r2SCAN gives an O atom (bonded to 1 In, 1 Ga and 1 Zn; to 2 In, 1 Ga and 1 Zn without the defect; 2.94 Å from the defect) at an O vacancy holding one H (charge +1; as H on metal; the missing O was bonded to 1 In and 2 Ga; nearest metals Ga at 1.7 Å, In at 2.2 Å, Ga at 2.5 Å, Zn at 3.0 Å and Ga at 3.5 Å) in low-density amorphous InGaZnO4 (5.53 g/cm³) (remark: not checked against measurements; a learned potential made the glass; without the cell's charged background, about 0.2 eV higher per unit of positive charge; with the core hole its sign may differ) an initial-state O 1s core-level shift (CLS) from the mean O binding energy in the defect-free film of 0.24 eV and an O 1s binding energy shift in the initial-state approximation, relative to the same atom without the defect of -0.09 eV.